First-principles data

YSc2BN4 (Cm, monoclinic), at 6 GPa; AM05; mean electron mass: 0.72 electron masses
HfVO4 (P-4m2, tetragonal); mBJ (remark: doubtful); mean electron mass: 1.26 electron masses
MgZn4S3Se2 (R3m, rhombohedral), uniaxial strain ∥ [1-100]: +2.4%; GGA-PBE; mean electron mass: 0.15 electron masses
GeSi2O6 (C222, orthorhombic), (010)-plane biaxial strain: +0.8%; PBEsol+D3(BJ); mean electron mass: 0.58 electron masses
Sr2AlTaO6 (P4/mmm, tetragonal); GGA-PBEsol (remark: doubtful); mean electron mass: 0.40 electron masses
hexagonal CdTe (P6_3mc, hexagonal); SCAN; mean electron mass: 0.08 electron masses [observed: CdTe (F-43m): electron mass = 0.11 m_e (298 K)]
MoSeTe (P-6m2, hexagonal); PBE+D3(BJ) (remark: doubtful); mean electron mass: 0.48 electron masses
SnGe5S3Se3, atomically thin sheet; GGA-PBEsol (remark: doubtful: the k-points may have missed a band edge, or a crossing of bands); mean electron mass: 0.18 electron masses
HfZr3S8 (I-42m, tetragonal), at 1.5 GPa; GFN1-xTB (tight binding) (remark: doubtful); mean electron mass: 1.81 electron masses
CdZnGe2O6 (R3, rhombohedral); GGA-PBEsol; mean electron mass: 0.19 electron masses
CdZnTe2 (P3m1); r2SCAN meta-GGA; mean electron mass: 0.11 electron masses
Cu4TiS4 (I-42m), -4.5% biaxial strain in the (001) plane; GLLB-SC; mean electron mass: 0.85 electron masses